compound; symmetry; system; theory; remark; result
Pb2CdTeO6; No. 14; (11-2) facet; r²SCAN+rVV10; perhaps lowered by a distortion; surface energy 0.9 J/m²
Sr8PbCu7F32; No. 71; -; r²SCAN+U; the magnetic order is undecided; "largest atomic moment 0.80 μB; magnetisation 0.02 T; lead of parallel spins over the best other order 0.0 meV per magnetic atom"
Na2Re3Se6; No. 15; -; r²SCAN+rVV10; -; volume 22 Å³ per atom
Zr2NiAs; No. 11; (012) facet, non-spin-polarized; r2SCAN; -; work function 3.7 eV